[PBEsol] intermetallic Zn2Al3, (010)-cut slab, ≈14-Å-thick layer, film plane {110} in the underlying cubic frame, outermost Al exchanged for Sn: ⟨dNN⟩ = 2.746 Å, out-of-plane distance between the outermost atoms = 13.18 Å, substituent–host nearest-neighbor distance in the film = 2.958 Å
[PBE+D3(BJ)] Sb4Se3Te3 (Cm, no. 8), 2D sheet, 2 monolayers: ⟨dNN⟩ = 2.883 Å, out-of-plane distance between the outermost atoms = 17.10 Å, average spacing between adjacent layers = 9.751 Å
[PBEsol] alpha-elemental iron(001), 10.1-Å-thick slab: ⟨dNN⟩ = 2.409 Å, extent of the slab's atomic coordinates along the surface normal = 8.385 Å, shortest interatomic distance = 2.403 Å
[PBEsol] Si2CGe (Pmn21), (100) surface, 8.5 Å film: ⟨dNN⟩ = 1.997 Å, extent of the slab's atomic coordinates along the surface normal = 8.114 Å, shortest interatomic distance = 1.805 Å
[PBEsol] calcium subnitride (Ca2N), (11-20)-cut slab, approx. thickness 9 Å, Mg instead of the outermost Ca: ⟨dNN⟩ = 2.144 Å, out-of-plane distance between the outermost atoms = 6.436 Å, substituent–host nearest-neighbor distance in the film = 1.999 Å
[PBEsol] cobalt nickel silicide CoNiSi2 (P21, no. 4), (100) facet, 13.2-Å-thick slab: ⟨dNN⟩ = 2.261 Å, extent of the slab's atomic coordinates along the surface normal = 12.37 Å, shortest interatomic distance = 2.188 Å
[PBEsol] aluminium arsenide (AlAs), (10-10)-cut slab, approx. thickness 14 Å, Sb instead of the outermost As: ⟨dNN⟩ = 2.469 Å, out-of-plane distance between the outermost atoms = 12.70 Å, substituent–host nearest-neighbor distance in the film = 2.555 Å
[PBEsol] Cs3BrI2(100) (Cmmm, no. 65), 6.3-Å-thick slab: ⟨dNN⟩ = 3.712 Å, extent of the slab's atomic coordinates along the surface normal = 3.405 Å, shortest interatomic distance = 3.620 Å